DFT results

## AuF$_{3}$ (#15)
r2SCAN+rVV10 results
atomic volume: 14.5 Å^3/atom

## 2H-AgCoO2 (P63/mmc)
r2SCAN+U results
shear elastic modulus: 60 GPa
Young's modulus: 162 GPa